Computed values

At the r²SCAN level, rhombohedral Th₃N₄ (thorium nitride) (space group R3̄m, No. 166) shows a frequency of the highest polar LO mode of 627 cm^-1.